## trigonal Mg3Sb2, +0.8% strain applied along the [0001] axis
r2SCAN+SOC results
remark: doubtful: the k-points may have missed a band edge, or a crossing of bands
calculated band gap: 0.47 eV
lab value: unstrained Mg3Sb2 (α, P-3m1): band gap 0.82 eV (298 K)

## rhombohedral CoNiCu2 (#166)
MACE-MPA-0 (machine-learned potential) results
volume: 11.4 Å³/atom

## monoclinic InGaAlP3 (#8), +1.6% biaxial strain parallel to (100)
r2SCAN meta-GGA results
lattice constant a: 13.08 Å
lattice constant b: 4.020 Å
lattice constant c: 5.702 Å
density: 3.745 g/cm³
mean distance to the nearest neighbour: 2.401 Å
shortest distance from P to its first shell of neighbours: 2.368 Å

## orthorhombic Li2Sn2O5 (#37), +1.5% strain applied along the [010] axis
MACE-MPA-0 (machine-learned potential) results
volume: 15.8 Å³/atom

## orthorhombic In3P2As (#21)
PET-OMat-S (machine-learned potential) results
shear modulus (Hill average): 29.15 GPa
Young's modulus (Hill average): 74.12 GPa
highest zone-centre vibration of the computed cell: 304.7 cm⁻¹
energy relative to the I-4m2 order: -0.154 meV/atom

## BaMg2P2 (P-3m1)
PET-OMat-S (machine-learned potential) results
formation energy: -0.94 eV/atom

## hexagonal ZrSe2 (#194)
PBE+D3(BJ) results
density: 5.649 g/cm³
mean distance to the nearest neighbour: 2.704 Å
lattice constant a: 3.663 Å
lattice constant c: 12.61 Å
shortest distance from Zr to another atom: 2.704 Å
lab value: ZrSe2 (hexagonal, P-3m1): density 5.48 g/cm³

## rhombohedral GaAl3O6 (#148), -1.5% strain applied along the [0001] axis
DFT (PBEsol) results
lattice constant a: 4.859 Å
lattice constant c: 13.70 Å
density: 4.388 g/cm³
mean distance to the nearest neighbour: 1.861 Å
shortest distance from O to its first shell of neighbours: 1.839 Å
longest distance from O to its first shell of neighbours: 2.013 Å